Calculated properties

individual Os atom on the (110) surface of Cu | transition-state theory on PBEsol (remark: the same calculation in r2SCAN+rVV10 missed its lab check on barriers; the adatom is metastable, as it's lower once it enters or rearranges the surface; the prefactor is assumed, and may be tenfold off) | per-path rate constant for adatom exchange with a surface atom at 25 °C: 4.7e+08 s⁻¹ | per-path rate constant for adatom exchange with a surface atom at 100 °C: 3.9e+09 s⁻¹ | per-path rate constant for adatom exchange with a surface atom at 250 °C: 4.9e+10 s⁻¹ | per-path rate constant for adatom exchange with a surface atom at 400 °C: 2.1e+11 s⁻¹